Simulation summary

Ru3AsP (P3m1), 1 + 1 superlattice by MS-PBEl (remark: doubtful: it includes the strain energy of another functional's geometry) → formation enthalpy -0.26 eV per atom
Zr4RuRh3 (Amm2) by PET-OMat-S (machine-learned potential) → formation enthalpy -0.76 eV per atom
Mo2CoCu (Pmm2) by DFT-PBEsol → formation enthalpy 0.12 eV per atom
Ti2Pd2SiGe (Pmc21), 4 + 4 superlattice by LAK (remark: doubtful: it includes the strain energy of another functional's geometry) → formation enthalpy -0.66 eV per atom
Nb2AgRuIr2Cu2 (Pmmm), 1 + 1 superlattice by PET-MAD-S 1.6 (machine-learned potential) → formation enthalpy -0.06 eV per atom
KRbCu2C4 (P4/mmm), 2 + 2 superlattice by DFT-HSE06 → formation enthalpy 0.24 eV per atom
Ti4Fe3Ir (P4/mmm) by DFT-r2SCAN (remark: doubtful) → formation enthalpy -0.44 eV per atom
MgPtAl (P6_3/mmc) by BEEF-vdW → formation enthalpy -0.78 eV per atom
Ga2GeTe (R-3m) by PET-OMat-S (machine-learned potential) → formation enthalpy 0.00 eV per atom
Y2Co3RuGe4 (P-4m2) by DFT-r2SCAN → formation enthalpy -0.60 eV per atom
ZrSnS2TeSe (Pm), 2 + 2 superlattice by HSE06+D3(BJ) (remark: doubtful: it includes the strain energy of another functional's geometry) → formation enthalpy -0.94 eV per atom
Sr2AlInBi4 (Pmma), 2 + 2 superlattice by DFT-HSE06 → formation enthalpy -0.39 eV per atom
CoPdNi6Ge4 (P4mm), 1 + 1 superlattice by DFT-r2SCAN → formation enthalpy -0.25 eV per atom
Mo2W2Ir2PtAg (Pm), 2 + 2 superlattice by DFT-r2SCAN → formation enthalpy -0.06 eV per atom
CrRh5 (P4/mmm) by DFT-PBEsol → formation enthalpy -0.04 eV per atom
NbVC2 (Pmmm), 3 + 3 superlattice by SevenNet-l3i5 (machine-learned potential) → formation enthalpy -0.46 eV per atom